Computed values

The reaction acetone → C3H5O* + H* (by C-H scission) on bare Cu(111) (0.88 nm² cell, gas at 10 Pa) was studied in transition-state theory on rev-vdW-DF2//r2SCAN+rVV10 (remark: this method missed its lab check on sticking probabilities; assumes that the H is carried off), where its log10 of the net rate per site in s⁻¹ at 150 °C, for this reaction in the absence of competing ones equals -5.6, its log10 of the net rate per site in s⁻¹ at 250 °C, for this reaction in the absence of competing ones equals -4.6, its log10 of the net rate per site in s⁻¹ at 350 °C, for this reaction in the absence of competing ones equals -3.8 and its log10 of the net rate per site in s⁻¹ at 450 °C, for this reaction in the absence of competing ones equals -3.2.
Within transition-state theory on r2SCAN+rVV10, the reaction ethanedithiol → C2H5S2* + H* (by S-H scission, opening one of the surface's Si-O bonds; ethanedithiol = 1,2-ethanedithiol) on a-SiO2 (4.1 OH/nm²) (1.45 nm² supercell, gas pressure 10 Pa) (remark: this method missed its lab check on sticking probabilities; one patch of a glass that a learned potential made; the product can fall back, so it assumes a further step that takes 1 s; the slab has a lower form) is found to have a log10 of the net rate per site in s⁻¹ at 150 °C, for this reaction in the absence of competing ones of -9.1, a log10 of the net rate per site in s⁻¹ at 250 °C, for this reaction in the absence of competing ones of -10.0, a log10 of the net rate per site in s⁻¹ at 350 °C, for this reaction in the absence of competing ones of -10.6 and a log10 of the net rate per site in s⁻¹ at 450 °C, for this reaction in the absence of competing ones of -10.9.
Within transition-state theory on rev-vdW-DF2//r2SCAN+rVV10, the reaction Ru(dmbd)(CO)3 → RuC9H10O3(NH2)* (in which the surface's Si-N bond parts, with what it took from the surface in brackets; Ru(dmbd)(CO)3 = tricarbonyl(2,3-dimethylbutadiene)ruthenium) at a full inhibitor layer of acetic acid (bound by AcOH + NH2* → C2H3O2* + NH3; 4.3 per nm²), less one molecule per cell, on amorphous Si3N4 with 4.3 NH2 and 4.3 NH per nm² (1.16 nm² cell, gas at 10 Pa) (remark: not checked against measurements; an unconfirmed saddle; its edge-sharing tetrahedra may be unusually reactive; one patch of a glass that a learned potential made; the slab has a lower form; with estimated vibrations) is found to have a log10 of the net rate per site in s⁻¹ at 150 °C, for this reaction in the absence of competing ones of -16.2, a log10 of the net rate per site in s⁻¹ at 250 °C, for this reaction in the absence of competing ones of -13.7 and a log10 of the net rate per site in s⁻¹ at 350 °C, for this reaction in the absence of competing ones of -13.3.
The reaction HfCp(NMe2)3 → Hf(C5H5)(NMe2)2* + NMe2* (HfCp(NMe2)3 = (cyclopentadienyl)tris(dimethylamido)hafnium) at a full inhibitor layer of N,N-dimethylaniline (bound by PhNMe2 → C8H10N* + ½ H2; 1.9 per nm²) on bare ruthenium(0001) (1.57 nm² supercell, gas pressure 10 Pa) was studied in transition-state theory on rev-vdW-DF2//r2SCAN+rVV10 (remark: not checked against measurements; from a constrained structure, not a true saddle; the final products' energy is unknown; the inhibitors move aside, over an unknown barrier; with estimated vibrations), where its log10 of the net rate per site in s⁻¹ at 150 °C, for this reaction in the absence of competing ones equals -34.5, its log10 of the net rate per site in s⁻¹ at 250 °C, for this reaction in the absence of competing ones equals -29.3 and its log10 of the net rate per site in s⁻¹ at 350 °C, for this reaction in the absence of competing ones equals -25.7.
Within transition-state theory on HSE06-D3(BJ)//r2SCAN+rVV10, the reaction Si(nPr)(OMe)3 → Si(nPr)(OMe)2* + OMe* (Si(nPr)(OMe)3 = trimethoxy(propyl)silane) on a-Ta2O5 (4.7 OH/nm²) (1.27 nm² supercell, gas pressure 10 Pa) (remark: r2SCAN+rVV10 missed its lab check on sticking probabilities; one patch of a glass that a learned potential made; the product can fall back, so it assumes a further step that takes 1 s; the slab has a lower form) is found to have a log10 of the net rate per site in s⁻¹ at 150 °C, for this reaction in the absence of competing ones of -0.8, a log10 of the net rate per site in s⁻¹ at 250 °C, for this reaction in the absence of competing ones of -2.5, a log10 of the net rate per site in s⁻¹ at 350 °C, for this reaction in the absence of competing ones of -4.8 and a log10 of the net rate per site in s⁻¹ at 450 °C, for this reaction in the absence of competing ones of -6.4.
Within transition-state theory on rev-vdW-DF2//r2SCAN+rVV10, the reaction O-H* + Hf(NMe2)4 → O-Hf(NMe2)3* + HNMe2 (Hf(NMe2)4 = tetrakis(dimethylamido)hafnium) at a full inhibitor layer of methanethiol (bound by MeSH + OH* → CH3S* + H2O; 3.3 per nm²), less one molecule per cell, on a-HfO2 (6.7 OH/nm²) (1.19 nm² supercell, gas pressure 10 Pa) (remark: not checked against measurements; one patch of a glass that a learned potential made; with estimated vibrations) is found to have a log10 of the net rate per site in s⁻¹ at 150 °C, for this reaction in the absence of competing ones of 4.1, a log10 of the net rate per site in s⁻¹ at 250 °C, for this reaction in the absence of competing ones of 4.0 and a log10 of the net rate per site in s⁻¹ at 350 °C, for this reaction in the absence of competing ones of 2.7.
The reaction Ru(dmbd)(CO)3 → Ru(dmbd)(CO)2* + CO (Ru(dmbd)(CO)3 = tricarbonyl(2,3-dimethylbutadiene)ruthenium) on amorphous WO3 surface bearing 4.1 OH groups per square nanometer, a model of the native oxide on W metal (1.46 nm² supercell, gas pressure 10 Pa) was studied in transition-state theory on rev-vdW-DF2//r2SCAN+rVV10 (remark: this method missed its lab check on sticking probabilities; a lower path may exist; one patch of a glass that a learned potential made), where its log10 of the net rate per site in s⁻¹ at 150 °C, for this reaction in the absence of competing ones equals -12.7, its log10 of the net rate per site in s⁻¹ at 250 °C, for this reaction in the absence of competing ones equals -10.5, its log10 of the net rate per site in s⁻¹ at 350 °C, for this reaction in the absence of competing ones equals -8.9 and its log10 of the net rate per site in s⁻¹ at 450 °C, for this reaction in the absence of competing ones equals -7.8.
The reaction Si2Cl6 → Si2Cl3* + Cl* + Cl* + Cl* (in which further bonds part too) on bare W(110) (1.13 nm² cell, gas at 10 Pa) was studied in transition-state theory on optB88-vdW//r2SCAN+rVV10 (remark: r2SCAN+rVV10 missed its lab check on sticking probabilities; a lower, reacted state exists; other bonds change too), where its log10 of the net rate per site in s⁻¹ at 150 °C, for this reaction in the absence of competing ones equals 4.1, its log10 of the net rate per site in s⁻¹ at 250 °C, for this reaction in the absence of competing ones equals 3.7, its log10 of the net rate per site in s⁻¹ at 350 °C, for this reaction in the absence of competing ones equals 3.1 and its log10 of the net rate per site in s⁻¹ at 450 °C, for this reaction in the absence of competing ones equals 2.7.
Within transition-state theory on rev-vdW-DF2//r2SCAN+rVV10, the reaction Ru(dmbd)(CO)3 → Ru(dmbd)(CO)2* + CO (Ru(dmbd)(CO)3 = tricarbonyl(2,3-dimethylbutadiene)ruthenium) on AlN(0001), with NH2 on three in four of the top Al atoms and NH3 on the rest (1.00 nm² cell, gas at 10 Pa) (remark: this method missed its lab check on sticking probabilities; a lower path may exist; the polar slab has an unscreened field; the saddle may be that of another motion) is found to have a log10 of the net rate per site in s⁻¹ at 150 °C, for this reaction in the absence of competing ones of -15.9, a log10 of the net rate per site in s⁻¹ at 250 °C, for this reaction in the absence of competing ones of -12.8, a log10 of the net rate per site in s⁻¹ at 350 °C, for this reaction in the absence of competing ones of -10.7 and a log10 of the net rate per site in s⁻¹ at 450 °C, for this reaction in the absence of competing ones of -9.2.
Within transition-state theory on ωB97M-V//r2SCAN+rVV10, the reaction O-H* + MoO2Cl2 → O-MoO2Cl* + HCl at a full inhibitor layer of dichlorodimethylsilane (bound by SiMe2Cl2 + H* → SiC2H6Cl* + HCl; 3.6 per nm²) on a-Al2O3 (7.2 OH/nm²) (1.11 nm² supercell, gas pressure 10 Pa) (remark: not checked against measurements; one patch of a glass that a learned potential made; the slab has a lower form; with estimated vibrations) is found to have a log10 of the net rate per site in s⁻¹ at 250 °C, for this reaction in the absence of competing ones of -18.2, a log10 of the net rate per site in s⁻¹ at 400 °C, for this reaction in the absence of competing ones of -14.2 and a log10 of the net rate per site in s⁻¹ at 550 °C, for this reaction in the absence of competing ones of -11.6.
The reaction [C4H8O]H* + Hf(NMe2)4 → [C4H8O]Hf(NMe2)3* + HNMe2 (Hf(NMe2)4 = tetrakis(dimethylamido)hafnium) at a full inhibitor layer of butanal (bound by butanal + H* → C4H9O*; 3.0 per nm²) on hydroxylated m-ZrO2(-111) with 4.5 × 10¹⁴ bridging OH/cm² (1.33 nm² supercell, gas pressure 10 Pa) was studied in transition-state theory on rev-vdW-DF2//r2SCAN+rVV10 (remark: not checked against measurements; from a constrained structure, not a true saddle; the top may be a constrained point on the way into the layer; with estimated vibrations), where its log10 of the net rate per site in s⁻¹ at 150 °C, for this reaction in the absence of competing ones equals -11.4, its log10 of the net rate per site in s⁻¹ at 250 °C, for this reaction in the absence of competing ones equals -10.7 and its log10 of the net rate per site in s⁻¹ at 350 °C, for this reaction in the absence of competing ones equals -10.1.
The reaction imidazole → N2C3H3* + H* (by N-H scission) on bare molybdenum(110) (1.12 nm² supercell, gas pressure 10 Pa) was studied in transition-state theory on optB88-vdW//r2SCAN+rVV10 (remark: r2SCAN+rVV10 missed its lab check on sticking probabilities; with estimated vibrations), where its log10 of the net rate per site in s⁻¹ at 150 °C, for this reaction in the absence of competing ones equals 3.1, its log10 of the net rate per site in s⁻¹ at 250 °C, for this reaction in the absence of competing ones equals 4.4, its log10 of the net rate per site in s⁻¹ at 350 °C, for this reaction in the absence of competing ones equals 4.4 and its log10 of the net rate per site in s⁻¹ at 450 °C, for this reaction in the absence of competing ones equals 4.4.
Within transition-state theory on rev-vdW-DF2//r2SCAN+rVV10, the reaction [C2H2N3]* + Ru(tmm)(CO)3 → [C2H2N3]Ru(tmm)(CO)2* + CO (Ru(tmm)(CO)3 = tricarbonyl(trimethylenemethane)ruthenium) at a full inhibitor layer of 1,2,4-triazole (bound by triazole → C2H2N3* + ½ H2; 5.6 per nm²) on bare TiN(100) (1.78 nm² cell, gas at 10 Pa) (remark: not checked against measurements; its electronic state is in doubt; with estimated vibrations) is found to have a log10 of the net rate per site in s⁻¹ at 150 °C, for this reaction in the absence of competing ones of -10.7, a log10 of the net rate per site in s⁻¹ at 250 °C, for this reaction in the absence of competing ones of -9.1 and a log10 of the net rate per site in s⁻¹ at 350 °C, for this reaction in the absence of competing ones of -8.0.